We ran HSE06 on W_i in alpha-Al2O3 (R-3c, #167) (total spin moment of 1 μB in the +1 charge state and 0 μB in the 0 charge state) (remark: such values missed their lab check) and found that its emission width at 0 K (hole capture at charge 0) is 0.73 eV. When the (Sn_Hf–Li_i) defect complex in monoclinic HfO2 (N↑ − N↓ equivalent to 1 μB at q = 0 and 0 μB at q = -1, higher-lying local minimum at q = 0) is calculated with DD-r2SCAN (remark: one charge is never the lowest (negative U); the host also self-traps holes; such values missed their lab check), the emission width at 0 K (hole capture at charge -1) is 0.58 eV. We ran HSE06 on N_O in m-ZrO2 (3-fold Zr-coordinated O site, mean distance 2.09 Å, total magnetic moment 1 μB for q = +4 and 0 μB for q = +3, metastable configuration for q = +4) (remark: it has rearranged away from the named sites; one charge is never the lowest (negative U); the spin is unsure; such values missed their lab check) and found that its emission width at 0 K (electron capture at charge +4) is 0.60 eV. When Pt_Si in zinc-blende SiC (total spin moment of 0 μB in the +2 charge state and 1 μB in the +1 charge state) is calculated with DD-r2SCAN (remark: the same atoms are lower as another defect; such values missed their lab check), the emission width at 0 K (hole capture at charge +1) is 0.34 eV. We ran HSE06 on the (Y_Zr–V_O) defect complex in ZrHfO4 (Pc, #7) (O site, CN = 1 Hf + 2 Zr, ⟨d⟩ = 2.11 Å, M = 1 μB (q = 0) and 0 μB (q = -1), metastable geometry for q = -1) (remark: the pair isn't bound at some charges; the host also self-traps holes; such values missed their lab check) and found that its emission width at 0 K (hole capture at charge -1) is 0.49 eV. We ran DD-r2SCAN on O on N's site next to interstitial H in wurtzite GaN (P63mc) (net spin 1 μB at charge +1 and 0 μB at charge 0, in a metastable form at charge 0) (remark: one charge is never the lowest (negative U); the pair isn't bound at some charges; such values missed their lab check) and found that its emission width at 0 K (hole capture at charge 0) is 0.47 eV. When Ga on Si's site next to interstitial Mn in diamond cubic Si (Fd-3m) (net spin 5 μB at charge +1 and 4 μB at charge 0) is calculated with HISS (remark: such values missed their lab check), the emission width at 0 K (electron capture at charge +1) is 0.10 eV and the emission width at 0 K (hole capture at charge 0) is 0.12 eV. We ran DD-r2SCAN on As_N in AlN (total spin moment of 1 μB in the +1 charge state and 0 μB in the 0 charge state) (remark: such values missed their lab check) and found that its emission width at 0 K (electron capture at charge +1) is 0.55 eV and its emission width at 0 K (hole capture at charge 0) is 0.49 eV. We ran HSE06 on Re_Ga in GaP (total spin moment of 1 μB in the +1 charge state and 0 μB in the 0 charge state) (remark: such values missed their lab check) and found that its emission width at 0 K (electron capture at charge +1) is 0.13 eV and its emission width at 0 K (hole capture at charge 0) is 0.12 eV. When W_C in diamond (C) (total spin moment of 2 μB in the 0 charge state and 1 μB in the -1 charge state) is calculated with r2SCAN (remark: such values missed their lab check), the emission width at 0 K (electron capture at charge 0) is 0.11 eV and the emission width at 0 K (hole capture at charge -1) is 0.12 eV.